Calculated properties

Cu2O(100) surface bearing 5.6 bridging OH groups per nm², representing the native oxide of copper, MoF6 adsorbed, slab cell with a surface area of 1.43 nm²; r²SCAN+rVV10 (remark: a structure isn't fully relaxed; an electron probably moves on adsorption; the adsorbed molecule is an ion); shortest distance from the molecule's F to the surface's H 1.82 Å; maximum Mo-F bond elongation upon adsorption 6 %; Bader net charge of the adsorbate -1.19 e
a-Al2O3 (7.2 OH/nm²), MoOF4 adsorbed on a full inhibitor layer of acetylacetone (enol) (bound by Hacac + OH* → C5H7O2* + H2O; 3.6 per nm²), less one molecule per cell,, slab cell with a surface area of 1.11 nm²; r²SCAN+rVV10 (remark: one patch of a glass that a learned potential made; the slab has a lower form); shortest distance from the molecule's F to the surface's H 1.99 Å; shortest distance from the molecule's O to the surface's H 1.94 Å; shortest distance from the molecule's Mo to the surface's O 2.00 Å; z(Mo, precursor) − z(top heavy atom, undisturbed layer) -1.8 Å; Bader net charge of the adsorbate -0.32 e